* Sr3MnN3 (P63/m), (0001) surface, 7.8 Å film: r2SCAN meta-GGA electronic density of states near the Fermi level (within about 0.2 eV) 0.321 states/eV per atom, spin polarization P close to the Fermi level 71.94 %, largest local spin magnetic moment μ_spin 1.764 μ_B
* rhombohedral Rh2Co5(11-20) slab (R-3m), 3.8 Å film: r2SCAN meta-GGA electronic density of states near the Fermi level (within about 0.2 eV) 0.899 states/eV per atom, spin polarization P close to the Fermi level -61.27 %, largest local spin magnetic moment μ_spin 2.186 μ_B
* Y2SiSe (R-3m), (10-10) surface, 3.5 Å film: DFT (PBEsol) electronic density of states near the Fermi level (within about 0.2 eV) 0.864 states/eV per atom
* tetragonal FeNi5 (P4/mmm): r2SCAN meta-GGA electronic density of states near the Fermi level (within about 0.2 eV) 0.948 states/eV per atom, spin polarization P close to the Fermi level -72.42 %, largest local spin magnetic moment μ_spin 2.966 μ_B
* cubic MgTi4O8(001) slab (F-43m), 8.4 Å film: DFT (PBEsol) electronic density of states near the Fermi level (within about 0.2 eV) 0.456 states/eV per atom
* TiNi2Sn (Fm-3m), (110) surface, 6.4 Å film: N12 electronic density of states near the Fermi level (within about 0.2 eV) 1.041 states/eV per atom
* tetragonal Ti3Ru2(110) slab (P4/mmm), 6.5 Å film: r2SCAN meta-GGA electronic density of states near the Fermi level (within about 0.2 eV) 0.842 states/eV per atom
* hexagonal TaNiCu(11-20) slab (P-6m2), 10.3 Å film: HSE06 hybrid DFT (remark: doubtful: the k-mesh, or the interpolation on it, may be too coarse) electronic density of states near the Fermi level (within about 0.2 eV) 0.488 states/eV per atom